First-principles data

At the DFT (r2SCAN) level, cubic BN (F-43m) with Ge on 3.12% of the B sites (2.7×10²¹ cm⁻³) (periodic array of neutral dopants, at the undoped r2SCAN lattice, site symmetry -43m) (remark: not checked against measurements) shows a mean nearest-neighbor distance of Ge of 1.758 Å, a displacement of Ge from the lattice site of 0.00 Å and a mean nearest-neighbor distance of the replaced atom in the undoped host of 1.563 Å.